Simulation summary

At the r2SCAN ΔSCF on r2SCAN+rVV10 geometries level, an O atom (bonded to C, and to 2 Hf of the surface) of intact adsorbed CoCp(CO)2 on clean monoclinic HfO2(001) surface (adsorption density 0.95 nm⁻²) (remark: not checked against measurements; the surface is metastable, as it has a lower form; a bond of the surface opens; less sure, as electrons probably drifted into a level that the hole pulls down) shows a core-level O 1s binding-energy shift (relative to O bonded to C in gaseous CoCp(CO)2) of -1.41 eV and a final-state (screening) part of the O 1s shift (relative to O bonded to C in gaseous CoCp(CO)2) of -1.40 eV. According to r2SCAN ΔSCF, an O atom (neighbours Zn at 1.89 Å (which has 4 O), Zn at 1.94 Å (3 O), In at 2.05 Å (4 O); 2.42 Å from the defect) at an O vacancy holding one H (charge +1; as H on metal; the missing O was bonded to 2 In and 2 Zn; nearest metals Zn at 1.9 Å, Zn at 1.9 Å, In at 2.1 Å, In at 2.5 Å and Zn at 3.7 Å) in amorphous In-Ga-Zn-O (In:Ga:Zn = 3:1:1) (remark: not checked against measurements; a learned potential made the glass; without the cell's charged background, about 0.2 eV higher per unit of positive charge) has an O 1s chemical shift in binding energy, referenced to the average of all O sites in the defect-free film of -0.28 eV. According to LAK ΔSCF on r2SCAN geometries, an O atom (neighbours Ga at 1.82 Å (which has 4 O), In at 2.11 Å (5 O), In at 2.12 Å (6 O); 2.75 Å from the defect) at an O vacancy (charge +2; the missing O was bonded to 1 In and 2 Ga; nearest metals In at 2.2 Å, Ga at 2.4 Å, Ga at 3.2 Å, In at 3.7 Å and Ga at 3.8 Å) in amorphous In-Ga-Zn oxide (In:Ga:Zn = 3:2:1) (remark: not checked against measurements; a learned potential made the glass; without the cell's charged background, about 0.2 eV higher per unit of positive charge) has an O 1s chemical shift in binding energy, referenced to the average of all O sites in the defect-free film of 0.01 eV. At the LAK ΔSCF on r2SCAN geometries level, an O atom (neighbours Ga at 1.88 Å (which has 4 O), Ga at 1.96 Å (5 O), Ga at 2.02 Å (5 O); 2.61 Å from the defect) at an O vacancy (charge +2; the missing O was bonded to 1 In and 2 Ga; nearest metals In at 1.8 Å, Ga at 2.2 Å, Ga at 2.5 Å, In at 3.2 Å and Ga at 3.5 Å) in amorphous In-Ga-Zn-O (In:Ga:Zn = 1:4:1) (remark: not checked against measurements; a learned potential made the glass; includes a lasting rearrangement of the glass; without the cell's charged background, about 0.2 eV higher per unit of positive charge) shows an O 1s chemical shift in binding energy, referenced to the average of all O sites in the defect-free film of 0.08 eV. According to r2SCAN ΔSCF, Y on Zr's site next to a vacancy of O in ZrSiO4 in I41/amd (charge -1, atom: O with 1 Si at 1.61 Å, 1 Zr at 2.20 Å and 1 Y at 2.24 Å, 2.2 Å from the defect) (remark: such values missed their lab check) has an O 1s binding energy shift with respect to the pristine bulk of -0.57 eV, an initial-state term of ΔEB(O 1s) (defective minus perfect crystal) of -0.66 eV and a screening contribution to the O 1s binding-energy shift with respect to the pristine crystal of 0.09 eV. According to r2SCAN ΔSCF on r2SCAN+rVV10 geometries, an O atom (in C4H10GaO3; bonded to 2 O) of the adsorbed product of the step O-GaEt2* + O3 → O-GaEt(CH2CH2-OOOH)* (earlier: GaEt3 binds at O-H and loses Et as C2H6) on α-cristobalite SiO2(101) surface with 4.9 single silanol groups per nm² (adsorption density 0.61 nm⁻²) (remark: not checked against measurements; the product may have lower forms; less sure, as electrons probably drifted into a level that the hole pulls down) has an O 1s XPS binding-energy shift relative to O bonded to 2 O in O3 gas of -6.88 eV and a screening (final-state) part of the O 1s binding-energy shift vs. O bonded to 2 O in O3(g) of -2.25 eV. According to r2SCAN ΔSCF on r2SCAN+rVV10 geometries, an O atom (bonded to C; one of 5 alike) of intact adsorbed dicobalt hexacarbonyl tert-butylacetylene on bare amorphous InGaZnO4 substrate (adsorption density 0.86 nm⁻²) (remark: not checked against measurements; one small patch, and a learned potential made the glass; less sure, as electrons probably drifted into a level that the hole pulls down) has a core-level O 1s binding-energy shift (relative to O bonded to C in gaseous CCTBA) of -0.10 eV. According to r2SCAN ΔSCF on HSE06 geometries, an O atom (bonded to 1 H at 1.00 Å and 3 Ga at 1.97 to 2.20 Å; bonded to the added H; 3.2 Å into the amorphous InGa3Zn2O8 from the interface) at Ti on Ga's site with added H (charge +2; 2.7 Å into the amorphous InGa3Zn2O8 from the interface) in a stack of HfO2 on InGa3Zn2O8 (both amorphous) (remark: atoms' shifts narrowly missed their lab check; one small model of the interface; includes a wider rearrangement of the stack) has an O 1s core-level shift relative to the same atom in the defect-free structure of 1.18 eV. According to PBEsol ΔSCF on HSE06 geometries, an added O atom (bonded to 1 Zn at 2.00 Å, 1 Hf at 2.07 Å and 1 In at 2.13 Å; 1.1 Å into the amorphous InGaZnO4 from the interface) at interstitial O (charge -2; 1.1 Å into the amorphous InGaZnO4 from the interface) in a stack of HfO2 on InGaZnO4 (both amorphous) (remark: atoms' shifts narrowly missed their lab check; one small model of the interface; includes a wider rearrangement of the stack; atoms move off their sites) has a core-level shift (CLS) of O 1s from its mean binding energy inside the pristine (defect-free) amorphous InGaZnO4 of -1.43 eV, a ΔE_init(O 1s) relative to the mean binding energy inside defect-free a-InGaZnO4 of -1.34 eV and a final-state contribution to the O 1s core-level shift relative to the mean line inside defect-free amorphous InGaZnO4 of -0.09 eV. According to LAK ΔSCF on r2SCAN geometries, an O atom (neighbours Ga at 1.94 Å (which has 4 O), Ga at 1.97 Å (5 O), Ga at 2.07 Å (5 O); 2.23 Å from the defect) at an O vacancy holding one H (charge +1; as H on metal; the missing O was bonded to 3 Ga; nearest metals Ga at 1.8 Å, Ga at 1.8 Å, Ga at 2.0 Å, Zn at 2.9 Å and Ga at 3.0 Å) in amorphous gallium-zinc oxide (5:1 Ga:Zn) (remark: not checked against measurements; a learned potential made the glass; without the cell's charged background, about 0.2 eV higher per unit of positive charge) has an O 1s chemical shift in binding energy, referenced to the average of all O sites in the defect-free film of -0.11 eV. At the r2SCAN ΔSCF on HSE06 geometries level, an O atom (bonded to 2 Zr at 2.08 to 2.41 Å and 2 Hf at 2.16 to 2.30 Å; 2.3 Å from the defect's centre; 5.2 Å into the orthorhombic Hf0.5Zr0.5O2 from the interface) at an O vacancy (charge +2; 4.5 Å into the orthorhombic Hf0.5Zr0.5O2 from the interface) in a stack of orthorhombic Hf0.5Zr0.5O2(100)/amorphous SiO2 stack (remark: atoms' shifts narrowly missed their lab check; one small model of the interface; the alloy is an ordered stand-in; includes a wider rearrangement of the stack) shows an O 1s binding-energy shift relative to the defect-free orthorhombic Hf0.5Zr0.5O2 mean line of 0.83 eV. At the LAK ΔSCF on r2SCAN geometries level, an O atom (of a hydroxyl; neighbours In at 2.13 Å (which has 6 O), In at 2.16 Å (6 O); H at 0.985 Å; 0.98 Å from the defect) at interstitial H (charge +1; as a hydroxyl; nearest metals In at 2.5 Å, In at 2.6 Å, In at 2.7 Å, In at 2.7 Å and Ga at 3.2 Å) in amorphous indium-gallium oxide (2:1 In:Ga) (remark: a learned potential made the glass; without the cell's charged background, about 0.2 eV higher per unit of positive charge) shows an O 1s chemical shift in binding energy, referenced to the average of all O sites in the defect-free film of 1.24 eV. At the LAK ΔSCF on r2SCAN geometries level, an O atom (neighbours Zn at 1.96 Å (which has 4 O), Ga at 2.03 Å (5 O), In at 2.11 Å (6 O), In at 2.33 Å (6 O)) in amorphous In-Ga-Zn-O (In:Ga:Zn = 2:3:1) (defect-free quenched configuration #6) (remark: not checked against measurements; a learned potential made the glass) shows an O 1s chemical shift in binding energy, referenced to the average of all O sites in the defect-free film of 0.08 eV. At the r2SCAN ΔSCF on HSE06 geometries level, an O atom (bonded to 1 Si at 1.65 Å and 2 Ga at 1.98 to 2.00 Å; 3.0 Å from the defect's centre; 0.6 Å into the amorphous SiO2 from the interface at the Ga face (0001) of GaN) at an N vacancy with added O (charge +1; 1.3 Å into the GaN from the interface at the Ga face (0001) of GaN) in a stack of SiO2 on the polar planes of GaN (remark: atoms' shifts narrowly missed their lab check; one small model of the interface) shows an O 1s core-level shift relative to the same atom in the defect-free structure of 0.76 eV. According to HSE06 ΔSCF on r2SCAN geometries, P on Si's site next to a vacancy of Hf in HfSiO4 in I41/amd (charge -1, atom: O with 1 O at 1.49 Å and 1 Si at 1.70 Å, 1.9 Å from the defect) (remark: such values missed their lab check) has an O 1s binding energy shift with respect to the pristine bulk of 1.82 eV. According to HSE06 ΔSCF on r2SCAN geometries, an O atom (neighbours Ga at 1.83 Å (which has 4 O), Zn at 1.90 Å (4 O), In at 2.15 Å (5 O); 3.08 Å from the defect) at interstitial H (charge -1; as H on metal; nearest metals Zn at 1.6 Å, Zn at 1.8 Å, Zn at 3.0 Å, Zn at 3.6 Å and Ga at 3.7 Å) in amorphous In-Ga-Zn-O (In:Ga:Zn = 3:1:2) (remark: not checked against measurements; a learned potential made the glass; usually not the lowest form at this charge; includes a lasting rearrangement of the glass; without the cell's charged background, about 0.2 eV higher per unit of positive charge) has an O 1s chemical shift in binding energy, referenced to the average of all O sites in the defect-free film of 0.20 eV. According to HSE06 ΔSCF, an O atom (bonded to 1 Al at 1.81 Å, 1 Ga at 1.97 Å and 1 In at 2.15 Å; 5.0 Å from the defect's centre; 0.2 Å into the amorphous Al2O3 from the interface) at an O vacancy (charge +2; at the interface) in a stack of Al2O3/cation-terminated In0.5Ga0.5As(001) (remark: atoms' shifts narrowly missed their lab check; one small model of the interface; the alloy is an ordered stand-in; not converged with the cell's size) has an O 1s core-level shift relative to the same atom in the defect-free structure of 1.37 eV. According to PBEsol ΔSCF on HSE06 geometries, an O atom (bonded to 1 H at 0.98 Å and 2 Ge at 1.89 to 2.04 Å; bonded to the added H; 0.5 Å into the amorphous GeO2 from the interface) at interstitial H (charge +1; 0.1 Å into the amorphous GeO2 from the interface) in a stack of GeO2/Ge(001) stack (remark: atoms' shifts narrowly missed their lab check; one small model of the interface) has an O 1s core-level shift relative to the same atom in the defect-free structure of 2.17 eV, an O 1s core-level shift in the initial-state approximation, with respect to the same atom in the absence of the defect of 1.91 eV and an O 1s ΔBE, final-state part (with defect minus without, same atom) of 0.26 eV. According to r2SCAN ΔSCF, an O atom (neighbours In at 2.12 Å (which has 6 O), In at 2.17 Å (5 O), In at 2.17 Å (5 O), In at 2.43 Å (6 O); 3.64 Å from the defect) at an O vacancy holding one H (charge +1; as H on metal; the missing O was bonded to 3 In; nearest metals In at 1.9 Å, In at 2.0 Å, In at 2.1 Å, Zn at 3.5 Å and In at 3.5 Å) in amorphous indium-zinc oxide (5:1 In:Zn) (remark: not checked against measurements; a learned potential made the glass; without the cell's charged background, about 0.2 eV higher per unit of positive charge) has an O 1s chemical shift in binding energy, referenced to the average of all O sites in the defect-free film of -0.30 eV. At the PBEsol ΔSCF on HSE06 geometries level, an O atom (bonded to 3 Al at 1.78 to 2.05 Å; 2.3 Å from the defect's centre; 3.4 Å into the amorphous Al2O3 from the interface at the Ga face (0001) of Al0.25Ga0.75N) at an O vacancy (charge 0; 2.7 Å into the amorphous Al2O3 from the interface at the Ga face (0001) of Al0.25Ga0.75N) in a stack of Al2O3-covered Al0.25Ga0.75N(0001) (remark: atoms' shifts narrowly missed their lab check; one small model of the interface; the glass has partly ordered; atoms move off their sites) shows an O 1s core-level shift relative to the same atom in the defect-free structure of 0.07 eV, an O 1s core-level shift in the initial-state approximation, with respect to the same atom in the absence of the defect of 0.44 eV and an O 1s ΔBE, final-state part (with defect minus without, same atom) of -0.37 eV. At the HSE06 ΔSCF on r2SCAN geometries level, Ta on Zr's site next to a vacancy of O in monoclinic ZrO2 in P21/c (charge -3, on the O site with 3 Zr at 2.05 to 2.16 Å, atom: O with 3 Zr at 2.07 to 2.29 Å and 1 Ta at 2.15 Å, 2.1 Å from the defect) (remark: such values missed their lab check) shows an O 1s XPS chemical shift vs. the equivalent site in the defect-free crystal of -0.80 eV and an O 1s core-level binding energy shift relative to the average over O sites in the perfect crystal of -0.56 eV. According to PBEsol ΔSCF on r2SCAN geometries, Mg on Ga's site next to S on O's site in beta-Ga2O3 in C2/m (charge +3, on the O site with 3 Ga at 1.84 to 1.94 Å and the Ga site with 6 O at 1.94 to 2.07 Å, atom: O with 1 S at 1.61 Å, 1 Ga at 1.94 Å and 1 Mg at 2.20 Å, 1.6 Å from the defect) (remark: such values missed their lab check) has an O 1s XPS chemical shift vs. the equivalent site in the defect-free crystal of 2.89 eV and an O 1s core-level binding energy shift relative to the average over O sites in the perfect crystal of 2.67 eV. At the PBEsol ΔSCF on HSE06 geometries level, an O atom (bonded to 2 Si at 1.60 to 1.66 Å with an angle of 136°; 3.4 Å from the defect's centre; 0.6 Å into the Si from the interface) at a Si dangling bond (backed by three Si, a model of the Pb1 centre) with As in place of the Si (charge 0; 0.5 Å into the Si from the interface) in a stack of SiO2/Si(001) stack (remark: atoms' shifts narrowly missed their lab check; one small model of the interface) shows an O 1s core-level shift relative to the same atom in the defect-free structure of 0.05 eV, an O 1s core-level shift in the initial-state approximation, with respect to the same atom in the absence of the defect of 0.05 eV and an O 1s ΔBE, final-state part (with defect minus without, same atom) of 0.00 eV. At the RPBE ΔSCF on r2SCAN+rVV10 geometries level, an O atom (bonded to W, and to Si of the surface) of intact adsorbed WOCl4 on pristine CoSi2(111) terminated by a complete Si–Co–Si triple layer (adsorption density 0.91 nm⁻²) (remark: not checked against measurements; partly dissociated, with a bond stretched by over 18%; at best metastable, as a reacted form is lower) shows an O 1s binding energy shift relative to O bonded to W in gas-phase WOCl4 (work function of the adsorbate-free surface added) of -2.76 eV. At the HSE06 ΔSCF on r2SCAN+rVV10 geometries level, a surface O atom (bonded to 2 Al, and to Zr of the adsorbate; level with the adsorbate-free surface's top heavy atom; one of 2 alike) beside the adsorbed product of the step O-H* + O-ZrCl3* → (O)2ZrCl2* + HCl (earlier: ZrCl4 binds at O-H and loses Cl as HCl) on surface-hydroxylated (0001) α-Al2O3 (areal density of bridging OH = 15.3 nm⁻²) (adsorption density 0.73 nm⁻²) (remark: its lab check passed, but had no case like this; the product may have lower forms) shows a ΔBE(O 1s) vs. the substrate peak of 0.00 eV. According to r2SCAN ΔSCF, an O atom (neighbours Zn at 2.05 Å (which has 4 O), In at 2.07 Å (5 O), In at 2.15 Å (5 O), In at 2.39 Å (5 O); 3.62 Å from the defect) at an O vacancy holding one H (charge -1; as H on metal; the missing O was bonded to 2 In and 2 Zn; nearest metals Zn at 1.9 Å, In at 1.9 Å, Zn at 2.1 Å, In at 2.4 Å and Zn at 2.7 Å) in amorphous indium-zinc oxide (1:3 In:Zn) (remark: not checked against measurements; a learned potential made the glass; it may ionize in a larger cell; metals trap two of the electrons, and in HSE06 such forms are almost never as stable as charge +1; without the cell's charged background, about 0.2 eV higher per unit of positive charge) has an O 1s chemical shift in binding energy, referenced to the average of all O sites in the defect-free film of -0.01 eV. At the r2SCAN ΔSCF on HSE06+D3(BJ) geometries level, an O atom (bonded to 2 Hf at 1.92 to 1.96 Å with an angle of 137°; 4.7 Å from the defect's centre; 6.5 Å into the amorphous HfO2 from the other interface) at an O vacancy (charge 0; 5.1 Å into the amorphous HfO2 from the interface) in a stack of amorphous HfO2 film on a monolayer of MoS2 (remark: atoms' shifts narrowly missed their lab check; one small model of the interface) shows an O 1s core-level shift relative to the same atom in the defect-free structure of -0.01 eV. According to HSE06 ΔSCF, an O atom (bonded to 1 Si at 1.60 Å and 1 Hf at 1.93 Å with an angle of 130°; 2.8 Å from the defect's centre; 2.4 Å into the amorphous SiO2 from the SiO2/HfO2 interface nearest the channel's lower face) at interstitial H (charge -1; 2.0 Å into the amorphous SiO2 from the Si0.75Ge0.25/SiO2 interface at the channel's lower face) in a stack of HfO2/SiO2 on Si0.75Ge0.25(001) strained to Si (remark: atoms' shifts narrowly missed their lab check; one small model of the interface; the alloy is an ordered stand-in; atoms move off their sites) has an O 1s core-level shift relative to the same atom in the defect-free structure of -0.40 eV. At the HSE06 ΔSCF on r2SCAN geometries level, an O atom (neighbours Zn at 1.95 Å (which has 4 O), Zn at 1.97 Å (4 O), Zn at 2.00 Å (4 O), Zn at 2.14 Å (4 O)) in amorphous Ga-Zn oxide (Ga:Zn = 1:5) (defect-free, quenched sample 5) (remark: not checked against measurements; a learned potential made the glass) shows an O 1s chemical shift in binding energy, referenced to the average of all O sites in the defect-free film of -0.20 eV. According to HSE06 ΔSCF on r2SCAN+rVV10 geometries, an O atom (bonded to C, and to Ti of the surface; one of 2 alike) of intact adsorbed Mo(CO)6 on bare anatase TiO2(101) (coverage 0.86 per nm²) (remark: not checked against measurements) has a core-level O 1s binding-energy shift relative to O bonded to C in gaseous hexacarbonylmolybdenum of -0.29 eV. According to r2SCAN ΔSCF on HSE06 geometries, an O atom (bonded to 2 Ga at 1.90 to 1.94 Å, 1 In at 2.17 Å and 1 Zn at 2.28 Å; 2.9 Å from the defect's centre; 1.7 Å into the amorphous InGaZnO4 from the interface) at an O vacancy with added N (charge -1; 2.2 Å into the amorphous InGaZnO4 from the interface) in a stack of a-SiO2 on a-InGaZnO4 (model 2) (remark: atoms' shifts narrowly missed their lab check; one small model of the interface; includes a wider rearrangement of the stack) has a core-level shift (CLS) of O 1s from its mean binding energy inside the pristine (defect-free) amorphous InGaZnO4 of -0.20 eV. At the r2SCAN ΔSCF on HSE06 geometries level, an O atom (bonded to 3 Al at 1.82 to 1.97 Å; 3.2 Å from the defect's centre; 2.3 Å into the amorphous Al2O3 from the interface) at an O vacancy with added Cl (charge +1; 2.1 Å into the amorphous Al2O3 from the interface) in a stack of In2O3(001) (bixbyite, Ia-3) with an amorphous Al2O3 overlayer (remark: atoms' shifts narrowly missed their lab check; one small model of the interface; includes a wider rearrangement of the stack) shows an O 1s core-level shift relative to the same atom in the defect-free structure of 0.52 eV.